Calculated properties

Calculations on Hf2ScKO6 [Amm2, #38] with GGA-PBEsol yield a hole effective mass (harmonic mean over directions) of 1.792 m0. With PET-OMAD-S (machine-learned potential), we obtain for Cu6P3As [R-3m, #166] an enthalpy of formation of 0.12 eV per atom.